Simulation summary

1. AlSCl [Pmn21]: r2SCAN+rVV10 theoretical Eg 4.15 eV
2. ordered Mg0.5Zn0.5Te0.25Se0.75 [Fmm2]: HSEsol volume per atom 25.6 A^3/atom
3. MgH2F4 [P21/c]: r2SCAN+rVV10 net magnetization 0.00 Bohr magnetons per atom
4. TiOF2 [P-6m2]: DFT-r2SCAN volume per atom 15.1 A^3/atom